RhPt₂Zn [Cmmm, orthorhombic], -3% biaxial strain in the (001) plane
functional: HSE06
N(E) within ~0.2 eV of EF: 0.558 states/eV per atom
mean carrier speed at the Fermi energy: 6.039 10⁵ m/s
E_strain: 30.80 meV per atom
half-trace of the in-plane stress tensor (compression negative): -12.84 GPa

BaSr₂CaPt [P4/mmm, tetragonal]
functional: HSE12s
N(E) within ~0.2 eV of EF: 0.683 states/eV per atom

Y₃IrNi₂ [P4/mmm, tetragonal]
functional: HSE06
remark: doubtful
N(E) within ~0.2 eV of EF: 0.452 states/eV per atom

WC-type TaN
functional: LDA (VWN)
N(E) within ~0.2 eV of EF: 0.037 states/eV per atom

Y2Si [Cmcm]
functional: OFR2
N(E) within ~0.2 eV of EF: 0.498 states/eV per atom

MoVP [P6̄2m, hexagonal]
functional: vdW-DF
N(E) within ~0.2 eV of EF: 0.805 states/eV per atom

Zr2ReRh [P4/mmm], on the lattice of Zr2FeRh
functional: AM05
N(E) within ~0.2 eV of EF: 0.274 states/eV per atom

TaRu [P4/nmm], on the lattice of VRu
functional: LAK
N(E) within ~0.2 eV of EF: 0.551 states/eV per atom
mean carrier speed at the Fermi energy: 5.062 10⁵ m/s

La₄As [Pm3̄m, cubic]
functional: HISS+SOC
N(E) within ~0.2 eV of EF: 1.460 states/eV per atom

Sc₂Zn₄AlGa₃ [C222, orthorhombic], on the lattice of Y2Zn4AlGa3
functional: HSE06
N(E) within ~0.2 eV of EF: 0.210 states/eV per atom

CrB-type NbB [Cmcm]
functional: HSEsol+SOC
N(E) within ~0.2 eV of EF: 0.204 states/eV per atom
mean carrier speed at the Fermi energy: 6.687 10⁵ m/s

rock-salt GaTe [Fm3̄m, cubic], -1% uniaxial strain along [111]
functional: revTPSS
N(E) within ~0.2 eV of EF: 0.393 states/eV per atom
mean carrier speed at the Fermi energy: 11.55 10⁵ m/s
E_strain: 0.235 meV per atom
uniaxial tensile stress (negative in compression): -0.344 GPa

Nb₈Au [I4/mmm, tetragonal]
functional: PBEsol
N(E) within ~0.2 eV of EF: 0.858 states/eV per atom
Hill-averaged shear modulus GH: 53.41 GPa
VRH Young's modulus: 146.5 GPa
second-order elastic constant C11: 262.8 GPa
second-order elastic constant C12: 166.3 GPa
second-order elastic constant C13: 144.9 GPa

FeSi-type PdAl, +2.25% shear strain between [110] and [001]
functional: HSE06
N(E) within ~0.2 eV of EF: 0.209 states/eV per atom
E_strain: 1.837 meV per atom
tangential stress: 1.733 GPa

LaRh₂B₂C [I4/mmm, tetragonal]
functional: LDA
N(E) within ~0.2 eV of EF: 0.375 states/eV per atom

Ni2AgSn2 [P3m1]
functional: HSE06
N(E) within ~0.2 eV of EF: 0.273 states/eV per atom

La₄NiAl₃ [Pmm2, orthorhombic], on the lattice of La4NiGa3
functional: HSE06
N(E) within ~0.2 eV of EF: 0.731 states/eV per atom

W₅Ag [Cmmm, orthorhombic], -1% biaxial strain in the (001) plane
functional: PBEsol
N(E) within ~0.2 eV of EF: 0.860 states/eV per atom
E_strain: 4.632 meV per atom
half-trace of the in-plane stress tensor (compression negative): -4.899 GPa

NbSnSSe₃ [P3m1, trigonal]
functional: LDA
N(E) within ~0.2 eV of EF: 0.623 states/eV per atom

Ti2WB2 [P4/mbm]
functional: PBEsol+SOC
N(E) within ~0.2 eV of EF: 0.484 states/eV per atom

Y₂SbSe [P4/mmm, tetragonal]
functional: HSE06
N(E) within ~0.2 eV of EF: 0.298 states/eV per atom
mean carrier speed at the Fermi energy: 8.349 10⁵ m/s
Hill-averaged shear modulus GH: 44.65 GPa
VRH Young's modulus: 111.1 GPa
second-order elastic constant C11: 127.3 GPa
second-order elastic constant C12: 68.48 GPa

Ca₂PdAu [Fm3̄m, cubic]
functional: TPSS
N(E) within ~0.2 eV of EF: 0.461 states/eV per atom
mean carrier speed at the Fermi energy: 6.828 10⁵ m/s

Lu₃TeS₂ [P3̄m1, trigonal], on the lattice of La3TeS2
functional: LDA
N(E) within ~0.2 eV of EF: 0.680 states/eV per atom

Zr₃SSe₃Te₂ [P3m1, trigonal]
functional: r2SCAN-L
N(E) within ~0.2 eV of EF: 0.188 states/eV per atom